- WVCsO₆ [#5]: DFT (r2SCAN) theoretical density 5.84 g/cm^3, energy above the lowest-energy combination of other phases 3 meV per atom, cohesive energy E_c 5.84 eV/atom